(0001) Cd2OBr2 surface (P-3m1) by r²SCAN+rVV10 -> ionization energy 7.0 eV